crystal & space group & case & theory & remark & result \\
\hline
Ga6PAs2Sb3 & P3m1 & Sb_P[0], vs. pure elements, 48 atoms/cell & HSE06 & doubtful: it includes the strain energy of another functional's geometry & defect formation energy 0.30 eV \\
HfTl2Se3 & P2_1/m & (010) slab, 5.9-Å-thick slab & r2SCAN & - & γ_surf 0.40 J m-2 \\
Ga3Mg & Pm-3m & - & HSE12s & doubtful & density of states N(E) averaged over approximately EF ± 0.4 eV 0.371 states/eV per atom \\
Ga6PAs5 & Cm & (010) slab, 11.9-Å-thick slab & GLLB-SC & - & calculated band gap 1.79 eV \\
BSe (boron monoselenide) & Fmm2 & free-standing 2D crystal, 4L & revTPSS & doubtful & conduction-band effective mass 0.30 m0 \\
WZr3HfC5 & R3m & Ta_Hf, substituted fraction x = 1/4 & PET-OMAD-S (machine-learned potential) & doubtful: the cells may differ in a second way, such as a distortion that only some of them made, so their differences needn't come from the stated change & substitution energy 0.47 eV \\
ScSe2 & - & free-standing 2D crystal & HSE06 & - & electron affinity χ 4.08 eV \\
Co2AgSn4 & R-3m & (10-11) surface, 10.7 Å film & HSE06 & - & calculated band gap 0.00 eV \\
Li2MgCoF6 & R3 & - & r2SCAN+rVV10 & - & maximum local spin moment 2.767 μ_B \\
LaYScGa2 & F222 & - & r2SCAN & - & density of states N(E) averaged over approximately EF ± 0.4 eV 0.888 states/eV per atom; energy of mixing ΔE_mix (reference states: LaSc2Ga2 and LaY2Ga2, both in space group I4/mmm) 10.05 meV atom⁻¹ \\
Ga2ZnCu2Se2S3 & Cm & - & HSE06 & - & calculated band gap 1.32 eV \\
Mo2Te2SeS & - & free-standing 2D crystal & SCAN & doubtful & IP 5.31 eV \\